Computed values

r2SCAN+rVV10 predicts that a two-dimensional crystal of Hf3ZrS2Se4Te2 has a valence band maximum below the vacuum level of 5.32 eV.
DFT (PBEsol) gives a sheet of BiSbI6 a valence band maximum below the vacuum level of 6.21 eV.
r2SCAN+rVV10 predicts that a two-dimensional crystal of rucklidgeite (PbBi2Te4) (number of layers: 2) has a valence band maximum below the vacuum level of 5.19 eV.
DFT (PBEsol) predicts that the (010) surface of cesium triiodide (Pnma) (17.0-Å-thick slab) has a valence band maximum below the vacuum level of 5.62 eV.
DFT (PBEsol) gives the (11-20) surface of Ga3As2Sb (P3m1) (6.2-Å-thick slab) a valence band maximum below the vacuum level of 4.90 eV.
PBEsol+D3(BJ) predicts that a (110)-cut slab of silica (~12 Å thick, outermost O replaced by Se) has a valence band maximum below the vacuum level of 6.60 eV.
r2SCAN meta-GGA gives the (10-10) surface of beta-copper(I) chloride (6.6-Å-thick slab) (remark: doubtful: the cells may differ in a second way, such as a distortion that only some of them made, so their differences needn't come from the stated change) a valence band maximum below the vacuum level of 5.30 eV.
r2SCAN meta-GGA gives the (010) surface of Na2ZnHfO4 (C2/m) (4.7-Å-thick slab) a valence band maximum below the vacuum level of 4.10 eV.
HSE06 hybrid DFT gives the (100) surface of titanium orthosilicate (Cmmm) (12.5-Å-thick slab) a valence band maximum below the vacuum level of 8.71 eV.
optB86b-vdW gives a two-dimensional crystal of 1T-hafnium disulfide (number of layers: 2) a valence band maximum below the vacuum level of 6.49 eV.
DFT-LDA gives the (110) surface of orthorhombic silver indium sulfide (10.6-Å-thick slab) a valence band maximum below the vacuum level of 5.94 eV.
DFT (PBE) predicts that the (100) surface of MgZnF4 (Cmmm) (6.7-Å-thick slab) has a valence band maximum below the vacuum level of 9.16 eV.
r2SCAN meta-GGA gives a sheet of Ge4SSe3 a valence band maximum below the vacuum level of 4.34 eV.
DFT (PBE) gives the (100) surface of MgSiO3 (C2/m) (5.2 Å film) a valence band maximum below the vacuum level of 6.36 eV.
r2SCAN meta-GGA gives the (110) surface of LiMgAs (F-43m) (8.8 Å film) a valence band maximum below the vacuum level of 4.74 eV.
DFT (PBEsol) predicts that the (10-10) surface of wurtzite AlAs (P63mc) (6.9 Å film) has a valence band maximum below the vacuum level of 5.43 eV. When AlAs (F-43m) is measured, the ionisation energy is 6 eV.
PBE+D3 predicts that the (100) surface of BeCdSn2P4 (I-4) (14.2-Å-thick slab) has a valence band maximum below the vacuum level of 4.62 eV.
HSE06@PBE gives the (11-20) surface of Al3As2Sb (P3m1) (10.3-Å-thick slab) a valence band maximum below the vacuum level of 5.38 eV.
DFT (PBEsol) gives the (10-10) surface of wurtzite AlN (P63mc) (8.1 Å film) a valence band maximum below the vacuum level of 5.71 eV. In experiments on AlN (P63mc), the ionisation energy is 9.5 eV (air-exposed epitaxial film, unchanged after sputter and anneal, synchrotron ARUPS).
DFT (PBE) predicts that the (100) surface of BaTeS2 (P-421m) (7.2-Å-thick slab) has a valence band maximum below the vacuum level of 5.44 eV.
DFT (PBEsol) gives the (11-20) surface of Ge2Si (P3m1) (7.9 Å slab, dangling bonds saturated with H) a valence band maximum below the vacuum level of 4.51 eV.
DFT-LDA gives a sheet of CdPO3 a valence band maximum below the vacuum level of 7.85 eV.
HSEsol gives the (110) surface of CsCl-type potassium iodide (12.3-Å-thick slab) a valence band maximum below the vacuum level of 5.77 eV. When KI (Fm-3m) is measured, the ionisation energy is 7.3 eV (photoemission threshold).
DFT (PBEsol) gives a (11-20)-cut slab of MgZnSe2 (~10 Å thick, outermost Se replaced by O) a valence band maximum below the vacuum level of 5.42 eV.
DFT-LDA gives a (110)-cut slab of cesium chloride (roughly 14 angstroms thick) a valence band maximum below the vacuum level of 5.33 eV.
r2SCAN meta-GGA predicts that a two-dimensional crystal of InAlGaSe2S (remark: doubtful) has a valence band maximum below the vacuum level of 6.07 eV.
revPBE gives the (11-20) surface of ScInAlN3 (P3m1) (7.8-Å-thick slab) a valence band maximum below the vacuum level of 3.71 eV.
DFT (PBE) gives the (100) surface of MgZnHgTe3 (Imm2) (4.5-Å-thick slab) a valence band maximum below the vacuum level of 5.20 eV.
optB88-vdW gives a two-dimensional crystal of GeBiSbTe4 a valence band maximum below the vacuum level of 5.25 eV.
HSE06@PBE predicts that a sheet of BiSb3Se2Te4 has a valence band maximum below the vacuum level of 5.15 eV.
r2SCAN+D3(BJ) predicts that the (11-20) surface of HgZnSSe (P3m1) (8.0-Å-thick slab) has a valence band maximum below the vacuum level of 5.88 eV.
DFT (PBE) predicts that the (110) surface of BeZnO2 (I-42d) (7.6 Å film) has a valence band maximum below the vacuum level of 6.24 eV.